First-principles data

## triclinic C26H22Bi2Br6S4 in No. 2, (-113) surface, terminated by H over H2S
r²SCAN+rVV10 results
outer atoms move out from slab middle (H): -0.07 Å

## K2SrNb6Cl18 in R-3, (01-12) surface, ending in K over 2 Cl
r²SCAN results
outer atoms move out from slab middle (K): -0.53 Å

## TiMoCu in P4/nmm, (100) surface, ending in TiMoCu over TiMoCu
r²SCAN results
outer atoms move out from slab middle (Ti): -0.10 Å
outer atoms move out from slab middle (Mo): -0.13 Å
outer atoms move out from slab middle (Cu): -0.07 Å

## tetragonal silver magnesium aluminum selenide AgMg2AlSe4 in No. 121, (101) surface, terminated by half a layer of Ag over Se
r²SCAN+rVV10 results
outer atoms move out from slab middle (Ag): -1.04 Å

## orthorhombic lanthanum tin sulfide La2SnS5 in No. 55, (221) surface, terminated by LaS over S
r²SCAN results
outer atoms move out from slab middle (S): -0.17 Å
outer atoms move out from slab middle (La): -0.24 Å

## orthorhombic Er(SeO3)Cl in No. 62, (101) surface, terminated by O (out of SeO) over Se (out of SeO) and Cl
r²SCAN results
outer atoms move out from slab middle (O): -0.09 Å

## NaIn in Fd-3m, (110) surface, ending in NaIn over NaIn
r²SCAN results
outer atoms move out from slab middle (Na): 0.58 Å
outer atoms move out from slab middle (In): -0.05 Å

## monoclinic zirconium tritelluride in No. 11, (101) surface, terminated by Te over Zr, Te, Te and Te
r²SCAN+rVV10 results
outer atoms move out from slab middle (Te): -0.16 Å